hydroxylated β-Ga₂O₃(010) surface with 5.8 terminal and 5.8 bridging OH groups per nm², Ga atom (in C4H10Ga; bonded to 2 C, and to 2 O of the surface) of the adsorbed product of the step O-H* + GaEt3 → O-GaEt2* + C2H6, coverage 0.73 per nm²
functional: HSE06 ΔSCF on r²SCAN+rVV10 geometries
remark: its lab check passed, but had no case like this; its calibration, in a metal, may not carry over; the product may have lower forms
Ga 2p3/2 binding energy (referenced to the vacuum level of the adsorbate-free surface, calibrated to one measured line): 1122.09 eV

non-crystalline InGaZnO₄ carrying 6.9 OH per nm² of surface, Ga atom (bonded to 3 N, and to O of the surface) of intact adsorbed Ga(NMe2)3, coverage 0.86 per nm²
functional: PBEsol ΔSCF on r²SCAN+rVV10 geometries
remark: its lab check passed, but had no case like this; one small patch, and a learned potential made the glass; the surface is metastable, as it has a lower form; its calibration, in a metal, may not carry over; a bond of the surface opens
Ga 2p3/2 binding energy (referenced to the vacuum level of the adsorbate-free surface, calibrated to one measured line): 1121.83 eV